Simulation summary

Task: estimate the optB86b-vdW on r2SCAN geometries result for interstitial titanium diffusion in MoSi2 (I4/mmm) (remark: not checked against measurements; may not be converged with the cell's size).
Answer: solution energy at the highest saddle (against bulk Ti) 6.52 eV